At the PET-OMAD-S (machine-learned potential) level, Mg$_3$Cu$_3$Ag$_2$ (C222, #21) shows a formation enthalpy of -0.06 eV/atom.

At the LDA level, TiSn$_3$Si$_4$S$_{16}$ (I$\bar{4}$m2, #119) shows a formation enthalpy of -0.60 eV/atom.

In experiments on TaC (Fm-3m), the formation enthalpy is -34 kcal/mol (298 K). According to r2SCAN+rVV10, zinc blende TaC (remark: doubtful: it includes the strain energy of another functional's geometry) has a formation enthalpy of -0.23 eV/atom.

At the revPBE level, ZrSn2GeO8 (I-4) shows a formation enthalpy of -1.87 eV/atom.

At the PBE level, Nb$_2$AsN (Pc, #7) shows a formation enthalpy of -0.54 eV/atom.

According to r2SCAN, PdPt3SiGe3 (I4mm) has a formation enthalpy of -0.42 eV/atom.

At the r2SCAN level, MgZnSi2O6 (R3) (remark: doubtful: it includes the strain energy of another functional's geometry) shows a formation enthalpy of -2.70 eV/atom.

At the PET-OMat-S (machine-learned potential) level, Al$_4$SbAs$_2$P (P$\bar{4}$2m, #111) shows a formation enthalpy of -0.40 eV/atom.

At the optB88-vdW level, GaVC2 (P63mc) (remark: doubtful: it includes the strain energy of another functional's geometry) shows a formation enthalpy of 0.32 eV/atom.

According to PBEsol+D3, a sheet of In2SeS (P-3m1) (1 layer) (remark: doubtful: it includes the strain energy of another functional's geometry) has a formation enthalpy of -0.50 eV/atom.

At the PET-MAD-S 1.6+D3(BJ) (machine-learned potential) level, ordered WS$_{1.5}$Se$_{0.5}$ (Pm, #6) shows a formation enthalpy of -0.92 eV/atom.

At the LDA level, Cu$_3$TaSe$_3$S (R3m, #160) (remark: doubtful: it includes the strain energy of another functional's geometry) shows a formation enthalpy of -0.45 eV/atom.